DFT results

Within HSE06 + SOC, Cu₂BeGeTe₄ [I4̄] is found to have an intrinsic carrier concentration n_i at T = 300 K of 3.4e+14 per cm³, an intrinsic carrier concentration n_i at T = 600 K of 1.7e+17 per cm³ and an intrinsic carrier concentration n_i at T = 900 K of 2.1e+18 per cm³.
Within r2SCAN + SOC, ordered HgTe₀.₂₅S₀.₇₅ [Pmn2₁] (remark: The undoped crystal's own electrons and holes change the coefficient by 10 μV/K or more up to 10¹⁹ per cm³ at 300 K, up to 10²⁰ at 600 K and up to 10²⁰ at 900 K, and the second set's often at heavier doping and lower temperature too. Those values, of which some even have their sign reversed, hang on the gap, and on giving electrons and holes the same relaxation time. r2SCAN usually makes a gap too narrow) is found to have an intrinsic carrier concentration n_i at T = 300 K of 1.6e+18 per cm³, an intrinsic carrier concentration n_i at T = 600 K of 5.6e+18 per cm³ and an intrinsic carrier concentration n_i at T = 900 K of 1.3e+19 per cm³.
Ca₄BiSbO [I4mm] was studied in r2SCAN + SOC (remark: The undoped crystal's own electrons and holes change the coefficient by 10 μV/K or more up to 10¹⁸ per cm³ at 900 K, and the second set's often at heavier doping and lower temperature too. Those values hang on the gap, and on giving electrons and holes the same relaxation time. r2SCAN usually makes a gap too narrow. HSE06 gives these bands a gap of 1.09 eV), where its intrinsic carrier concentration n_i at T = 600 K equals 4.7e+15 per cm³ and its intrinsic carrier concentration n_i at T = 900 K equals 1.6e+17 per cm³.
ordered Ge₀.₄₃₇₅Si₀.₅₆₂₅ [Pm] was studied in r2SCAN + SOC (remark: The undoped crystal's own electrons and holes change the coefficient by 10 μV/K or more up to 10¹⁸ per cm³ at 600 K and up to 10¹⁹ at 900 K, and the second set's often at heavier doping and lower temperature too. Those values hang on the gap, and on giving electrons and holes the same relaxation time. r2SCAN usually makes a gap too narrow. HSE06 gives these bands a gap of 0.95 eV), where its intrinsic carrier concentration n_i at T = 300 K equals 6.2e+13 per cm³, its intrinsic carrier concentration n_i at T = 600 K equals 9.8e+16 per cm³ and its intrinsic carrier concentration n_i at T = 900 K equals 1.6e+18 per cm³.
Ag2In2TeSe3 [C2] was studied in r2SCAN + SOC (remark: The undoped crystal's own electrons and holes change the coefficient by 10 μV/K or more up to 10¹⁸ per cm³ at 600 K and up to 10¹⁹ at 900 K, and the second set's often at heavier doping and lower temperature too. Those values, of which some even have their sign reversed, hang on the gap, and on giving electrons and holes the same relaxation time. r2SCAN usually makes a gap too narrow. HSE06 gives these bands a gap of 0.85 eV), where its intrinsic carrier concentration n_i at T = 300 K equals 1.5e+15 per cm³, its intrinsic carrier concentration n_i at T = 600 K equals 2.3e+17 per cm³ and its intrinsic carrier concentration n_i at T = 900 K equals 1.7e+18 per cm³.
Within HSE06 + SOC, Sr₄BiAsO [I4mm] is found to have an intrinsic carrier concentration n_i at T = 600 K of 1.8e+14 per cm³ and an intrinsic carrier concentration n_i at T = 900 K of 1.9e+16 per cm³.
BaSrMgAsP [Cmc2₁] was studied in r2SCAN + SOC, where its intrinsic carrier concentration n_i at T = 600 K equals 2.9e+14 per cm³ and its intrinsic carrier concentration n_i at T = 900 K equals 3.4e+16 per cm³.
As₂Se₂S [C2/m] was studied in r2SCAN + SOC (remark: The undoped crystal's own electrons and holes change the coefficient by 10 μV/K or more up to 10¹⁹ per cm³ at 900 K, and the second set's often at heavier doping and lower temperature too. Those values hang on the gap, and on giving electrons and holes the same relaxation time. r2SCAN usually makes a gap too narrow. HSE06 gives these bands a gap of 1.18 eV), where its intrinsic carrier concentration n_i at T = 600 K equals 1.3e+16 per cm³ and its intrinsic carrier concentration n_i at T = 900 K equals 5.1e+17 per cm³.
Within HSE06 + SOC, Ga2Te5 [Cmc21] is found to have an intrinsic carrier concentration n_i at T = 600 K of 2.3e+15 per cm³ and an intrinsic carrier concentration n_i at T = 900 K of 1.8e+17 per cm³.
orthorhombic strontium metaplumbate was studied in r2SCAN + SOC (remark: The undoped crystal's own electrons and holes change the coefficient by 10 μV/K or more up to 10¹⁹ per cm³ at 900 K, and the second set's often at heavier doping and lower temperature too. Those values hang on the gap, and on giving electrons and holes the same relaxation time. r2SCAN usually makes a gap too narrow. HSE06 gives these bands a gap of 1.36 eV), where its intrinsic carrier concentration n_i at T = 600 K equals 9.8e+15 per cm³ and its intrinsic carrier concentration n_i at T = 900 K equals 5e+17 per cm³.
ordered ZnGe₀.₅Si₀.₅As₂ [I4̄2m] was studied in HSE06 + SOC, where its intrinsic carrier concentration n_i at T = 300 K equals 3.8e+15 per cm³, its intrinsic carrier concentration n_i at T = 600 K equals 4.6e+17 per cm³ and its intrinsic carrier concentration n_i at T = 900 K equals 3.3e+18 per cm³.
SrYCuTe₃ [Cmcm] was studied in HSE06 + SOC, where its intrinsic carrier concentration n_i at T = 600 K equals 2.3e+15 per cm³ and its intrinsic carrier concentration n_i at T = 900 K equals 1.1e+17 per cm³.
Within HSE06 + SOC, Pt₅TlAs [P4/mmm] is found to have an intrinsic carrier concentration n_i at T = 300 K of 1.2e+21 per cm³, an intrinsic carrier concentration n_i at T = 600 K of 1.2e+21 per cm³ and an intrinsic carrier concentration n_i at T = 900 K of 1.2e+21 per cm³.
K₂PdSe₂ [Immm] was studied in r2SCAN + SOC (remark: The undoped crystal's own electrons and holes change the coefficient by 10 μV/K or more up to 10¹⁹ per cm³ at 900 K, and the second set's often at heavier doping and lower temperature too. Those values, of which some even have their sign reversed, hang on the gap, and on giving electrons and holes the same relaxation time. r2SCAN usually makes a gap too narrow. HSE06 gives these bands a gap of 1.62 eV), where its intrinsic carrier concentration n_i at T = 600 K equals 2e+16 per cm³ and its intrinsic carrier concentration n_i at T = 900 K equals 1e+18 per cm³.
Within r2SCAN + SOC, iridium diphosphide [P2₁/c] (remark: The undoped crystal's own electrons and holes change the coefficient by 10 μV/K or more up to 10¹⁹ per cm³ at 900 K, and the second set's often at heavier doping and lower temperature too. Those values hang on the gap, and on giving electrons and holes the same relaxation time. r2SCAN usually makes a gap too narrow. HSE06 gives these bands a gap of 1.17 eV) is found to have an intrinsic carrier concentration n_i at T = 600 K of 5.8e+16 per cm³ and an intrinsic carrier concentration n_i at T = 900 K of 1.4e+18 per cm³.
CaRh₂Ge₂ [I4/mmm] was studied in HSE06 + SOC, where its intrinsic carrier concentration n_i at T = 300 K equals 5.1e+21 per cm³, its intrinsic carrier concentration n_i at T = 600 K equals 5.1e+21 per cm³ and its intrinsic carrier concentration n_i at T = 900 K equals 5.1e+21 per cm³.
Within HSE06 + SOC, Na2CuP [Cmcm] is found to have an intrinsic carrier concentration n_i at T = 900 K of 1.8e+16 per cm³.
ordered Cd₀.₂₅Zn₀.₇₅O [Pmn2₁] was studied in r2SCAN + SOC (remark: The undoped crystal's own electrons and holes change the coefficient by 10 μV/K or more up to 10¹⁹ per cm³ at 900 K, and the second set's often at heavier doping and lower temperature too. Those values, of which some even have their sign reversed, hang on the gap, and on giving electrons and holes the same relaxation time. r2SCAN usually makes a gap too narrow. HSE06 gives these bands a gap of 1.98 eV), where its intrinsic carrier concentration n_i at T = 600 K equals 2.1e+16 per cm³ and its intrinsic carrier concentration n_i at T = 900 K equals 5.3e+17 per cm³.
Within HSE06 + SOC, BaZnBi₂ [I4/mmm] is found to have an intrinsic carrier concentration n_i at T = 300 K of 1.7e+20 per cm³, an intrinsic carrier concentration n_i at T = 600 K of 2.3e+20 per cm³ and an intrinsic carrier concentration n_i at T = 900 K of 3.2e+20 per cm³.
hexagonal zirconium(II) oxide [P6̄2m] was studied in HSE06 + SOC, where its intrinsic carrier concentration n_i at T = 300 K equals 1.7e+19 per cm³, its intrinsic carrier concentration n_i at T = 600 K equals 2.8e+19 per cm³ and its intrinsic carrier concentration n_i at T = 900 K equals 4.4e+19 per cm³.
Ag₂CdSnSe₂S₂ [Fmm2] was studied in r2SCAN + SOC (remark: The undoped crystal's own electrons and holes change the coefficient by 10 μV/K or more up to 10¹⁹ per cm³ at 600 K and up to 10²⁰ at 900 K, and the second set's often at heavier doping and lower temperature too. Those values, of which some even have their sign reversed, hang on the gap, and on giving electrons and holes the same relaxation time. r2SCAN usually makes a gap too narrow. HSE06 gives these bands a gap of 0.91 eV), where its intrinsic carrier concentration n_i at T = 300 K equals 6.3e+15 per cm³, its intrinsic carrier concentration n_i at T = 600 K equals 6e+17 per cm³ and its intrinsic carrier concentration n_i at T = 900 K equals 3.9e+18 per cm³.
Within HSE06 + SOC, Li3LaBi2 [P-3m1] is found to have an intrinsic carrier concentration n_i at T = 300 K of 5.6e+19 per cm³, an intrinsic carrier concentration n_i at T = 600 K of 7.8e+19 per cm³ and an intrinsic carrier concentration n_i at T = 900 K of 1.2e+20 per cm³.
AlPSe₄ [P4̄2c] was studied in r2SCAN + SOC, where its intrinsic carrier concentration n_i at T = 900 K equals 1.6e+15 per cm³.
K₂NaGaP₂ [Ibam] was studied in r2SCAN + SOC, where its intrinsic carrier concentration n_i at T = 900 K equals 5.2e+15 per cm³.